Task: estimate the HSE06 hybrid DFT result for YZrCu₂Al₂ in P6̄m2, #187.
Answer: bulk modulus B 92 GPa

Q: What does PET-MAD-S 1.6 (machine-learned potential) give for TiPtSi in P6₃mc, #186?
A: The bulk modulus B is 171 GPa.

Task: estimate the PET-OMat-S (machine-learned potential) result for filled β-cristobalite-type CsTaN₂.
Answer: bulk modulus B 102 GPa

Task: estimate the SevenNet-l3i5 (machine-learned potential) result for Na₂LiN₉ in C2/m, #12.
Answer: bulk modulus B 30 GPa

Q: What does PET-OMat-S (machine-learned potential) give for CaZrRhAl in F4̄3m, #216?
A: The bulk modulus B is 98 GPa.

Q: What does GGA-PBEsol give for In₃Ga₂P₅ in R3m, #160?
A: The bulk modulus B is 72 GPa.

Task: estimate the SevenNet-0 (machine-learned potential) result for W₂CoIr₃ in R3̄m, #166 (remark: not the ground state).
Answer: bulk modulus B 330 GPa

Q: What does GGA-PBEsol give for In₄GaPSb₄ in R3m, #160?
A: The bulk modulus B is 47 GPa.

Q: What does PET-MAD-S 1.6 (machine-learned potential) give for CaLaIrZn in Amm2, #38?
A: The bulk modulus B is 58 GPa.

Task: estimate the MACE-MPA-0 (machine-learned potential) result for Sc₃Au₂Zn in P4/mmm, #123.
Answer: bulk modulus B 77 GPa

Q: What does optPBE-vdW give for ZrPt₂Ni in P4/mmm, #123?
A: The bulk modulus B is 199 GPa.

Q: What does GGA-PBEsol give for Ga₃Al₄As₇ in I4̄m2, #119?
A: The bulk modulus B is 71 GPa.

Task: estimate the SevenNet-l3i5 (machine-learned potential) result for BaLaSc₂O₆ in Fm3̄m, #225.
Answer: bulk modulus B 144 GPa

Task: estimate the MACE-MPA-0 (machine-learned potential) result for Rb3P in P63/mmc.
Answer: bulk modulus B 14 GPa

Q: What does HSE06 hybrid DFT give for SnSi₂Ge₃N₈ in Pm, #6?
A: The bulk modulus B is 204 GPa.

Task: estimate the GGA-PBEsol result for Au₃TaTe₄ in P4̄3m, #215.
Answer: bulk modulus B 30 GPa

Task: estimate the PET-OMAD-S (machine-learned potential) result for In₂SbSe in P4/mmm, #123.
Answer: bulk modulus B 55 GPa

Q: What does r2SCAN meta-GGA give for Al₃BN₂P₂ in P4̄m2, #115?
A: The bulk modulus B is 157 GPa.

Task: estimate the optPBE-vdW result for SrMgIn2 in Fm-3m.
Answer: bulk modulus B 32 GPa

Task: estimate the GGA-PBEsol result for BaSrMg₂SiGe in Imm2, #44.
Answer: bulk modulus B 40 GPa

Task: estimate the r2SCAN meta-GGA result for Sr3InO in Pm-3m.
Answer: bulk modulus B 42 GPa

Q: What does PET-OMat-S (machine-learned potential) give for TiWCAs in P6̄m2, #187?
A: The bulk modulus B is 202 GPa.

Q: What does PET-OMAD-S (machine-learned potential) give for BeZnS2 in I-42d?
A: The bulk modulus B is 84 GPa.

Q: What does PET-OMAD-S (machine-learned potential) give for Al₃PAs₂ in P3m1, #156?
A: The bulk modulus B is 72 GPa.

Task: estimate the HSE12 result for GaAlS₂Se in Cm, #8.
Answer: bulk modulus B 32 GPa

Q: What does GGA-PBEsol give for SrPdAuAg in I4̄m2, #119?
A: The bulk modulus B is 82 GPa.

Q: What does GFN1-xTB (tight binding) give for InB₃N₄ in P4̄3m, #215?
A: The bulk modulus B is 249 GPa.

Task: estimate the GGA-PBEsol result for InGa2Sb3 in I-4m2.
Answer: bulk modulus B 48 GPa

Task: estimate the GFN1-xTB (tight binding) result for In5Al3P8 in Cm.
Answer: bulk modulus B 69 GPa

Q: What does PET-MAD-S 1.6+D3(BJ) (machine-learned potential) give for LaHF2 in R3m (remark: doubtful: it relaxed to a cell whose proportions differ from the given one's by over 8%)?
A: The bulk modulus B is 58 GPa.

Q: What does r2SCAN meta-GGA give for In₂SeS in R3m, #160?
A: The bulk modulus B is 47 GPa.

Task: estimate the SevenNet-l3i5+D3(BJ) (machine-learned potential) result for CaLa₂O₄ in Fd3̄m, #227.
Answer: bulk modulus B 95 GPa